Calculated properties

Q: What does r2SCAN give for CuSe2 on AlN(000-1)?
A: The interface energy is 1.49 J/m².

Task: estimate the r2SCAN+rVV10 result for the VC(001)–In(101) interface.
Answer: work of separation 1.25 J/m², work of adhesion (at most twice the metal's surface energy) 1.03 J/m², contact angle 0 degrees and spacing 2.47 Å

Task: estimate the r2SCAN+rVV10 result for P6₃/mmc SrIn₂P₂(0001) deposited on P4/ncc Sr₃SiO₅(101).
Answer: work of separation 1.55 J/m², shortest distance across 2.03 Å and interface dipole 1.61 eV

Task: estimate the r2SCAN with HSE06 band edges result for a Rh₃Se₈ contact to c-BN(001) (remark: this method failed its lab check).
Answer: electron barrier 3.71 eV and hole barrier 2.07 eV

Task: estimate the r2SCAN+rVV10 result for P-4m2 AlInP2(112) [zincblende (110)] on F-43m BeTe(110).
Answer: work of separation 1.58 J/m², shortest distance across 2.14 Å and interface dipole 0.00 eV

Task: estimate the r2SCAN+rVV10 result for P-3m1 Ag₂F(01-11) deposited on Pnma TiB(001).
Answer: work of separation 3.51 J/m², shortest distance across 1.97 Å and contact potential 0.94 eV

Task: estimate the r2SCAN with HSE06's opening result for amorphous SiO2/largely crystalline HfO2 with an oxide layer of 75% Ta and 25% P (remark: a learned potential made the glass).
Answer: theoretical slab gap 4.702 eV

Q: What does r2SCAN+rVV10 give for I4/mmm WSi₂(001) deposited on Fm-3m LiCl(100) (remark: this method failed a lab check: work of separation)?
A: The work of separation is 0.31 J/m².